{"compound": "2H-LiSe2Ta", "method": "r2SCAN", "Pugh's ductility index (B/G)": 1.43, "longitudinal sound velocity [km s⁻¹]": 4.28, "transverse acoustic velocity [km s⁻¹]": 2.57, "average speed of sound [km s⁻¹]": 2.85, "Debye temperature [K]": 323, "minimum lattice thermal conductivity [W/(m·K)]": 0.76}
{"compound": "Br6MnNaTl2", "space_group": "P-1", "method": "r2SCAN+U+rVV10", "E above hull [meV atom⁻¹]": 76, "calculated density [g/cm3]": 5.39, "heat of formation with spin-orbit effects included [eV per atom]": -1.040}
{"compound": "CdHfK2Te4", "space_group": "P2/m", "method": "r2SCAN+rVV10", "E above hull [meV atom⁻¹]": 36, "cohesive energy (E_coh) [eV per atom]": 3.46, "calculated density [g/cm3]": 5.58, "heat of formation with spin-orbit effects included [eV per atom]": -0.970}
{"compound": "BaBi7Ti6O24", "space_group": "P1", "method": "r2SCAN", "second-order elastic constant C44 [GPa]": 51.7, "second-order elastic constant C55 [GPa]": 49.4, "second-order elastic constant C66 [GPa]": 59.6, "second-order elastic constant C14 [GPa]": -4.5, "second-order elastic constant C15 [GPa]": 2.1, "second-order elastic constant C16 [GPa]": 5.3}
{"compound": "AsLa3N", "space_group": "C2/m", "method": "r2SCAN+rVV10", "As 4p electron count per atom (filled states)": 3.7, "mean energy of the filled arsenic 4p states measured from the Fermi level [eV]": -2.70, "N 2p electron count per atom (filled states)": 3.8, "mean energy of the filled nitrogen 2p states measured from the Fermi level [eV]": -3.17}
{"compound": "Sc2CoIn", "space_group": "P4/mmm", "method": "r2SCAN", "remark": "metallic, and in good metals electrons carry most of the heat", "Pugh's ductility index (B/G)": 1.61, "longitudinal sound velocity [km s⁻¹]": 5.20, "transverse acoustic velocity [km s⁻¹]": 3.03, "average speed of sound [km s⁻¹]": 3.36, "Debye temperature [K]": 374, "minimum lattice thermal conductivity [W/(m·K)]": 0.88}
{"compound": "CaP2Pd2Y", "space_group": "P-3m1", "method": "r2SCAN", "colour parameter L*": 73, "a*": 2, "b*": 10, "C*ab": 10}
{"compound": "half-Heusler ScPdSb", "space_group": "F-43m", "method": "r2SCAN", "mean Bader charge on scandium atoms [e]": 1.63, "mean Bader charge on palladium atoms [e]": -1.14, "mean Bader charge on antimony atoms [e]": -0.49}
{"compound": "cobalt metagermanate", "space_group": "R-3", "method": "HSE06", "calculated minimum direct band gap [eV]": 3.97}
{"compound": "Rh4Si4Sr", "space_group": "P4_2/nmc", "method": "r2SCAN", "unscreened free-electron (Drude) plasma energy [eV]": 3.54, "minimum principal-axis bare plasma energy ħω_p,min [eV]": 3.30, "lowest plasmon energy [eV]": 17.72, "total solar absorptance of an opaque surface [%]": 44, "light transmittance τv of a 10 nm layer [%]": 30, "width of the photon-energy range with hyperbolic dispersion [eV]": 0.00}
{"compound": "Bi3O6Sc", "space_group": "R-3", "method": "r2SCAN + spin-orbit coupling", "spin splitting ΔEVB [meV]": 0.00, "VB spin-splitting coefficient α [eV Å]": 0.00, "conduction-band spin splitting [meV]": 0.00, "conduction band spin splitting parameter αc [eV Å]": 0.00}
{"compound": "As2GdNi2", "space_group": "I4/mmm", "method": "r2SCAN", "average volume of gadolinium atoms by Bader partitioning [Å³]": 17.1, "average volume of nickel atoms by Bader partitioning [Å³]": 12.6, "average volume of arsenic atoms by Bader partitioning [Å³]": 19.0}